Within MACE-MPA-0 (machine-learned potential), HfGeTi2O8 (P2) is found to have a ΔE<sub>f</sub> of -2.95 eV atom⁻¹.
hexagonal WMoS<sub>2</sub>Se<sub>2</sub> (P-6m2, no. 187) was studied in PBE+D3(BJ), where its unit-cell parameter a equals 3.211 Å, its cell length c equals 12.46 Å, its calculated density equals 7.492 g/cm3, its average nearest-neighbor distance ⟨d<sub>NN</sub>⟩ equals 2.467 Å, its shortest S–neighbor distance in the first coordination shell equals 2.420 Å and its maximum first-shell S–neighbour separation r<sub>max</sub> equals 2.420 Å.
Within DFT (PBEsol), cubic iron triantimonide (FeSb<sub>3</sub>) (Im-3, no. 204) ([110]–[001] shear strain: +1.5%) is found to have an average nearest-neighbor distance ⟨d<sub>NN</sub>⟩ of 2.509 Å, a shortest Sb–neighbor distance in the first coordination shell of 2.507 Å and a maximum first-shell Sb–neighbour separation r<sub>max</sub> of 2.516 Å.
orthorhombic KBiSn<sub>2</sub>O<sub>6</sub> (Pmm2, no. 25) was studied in DFT (PBE), where its electron effective mass equals 0.31 m_e.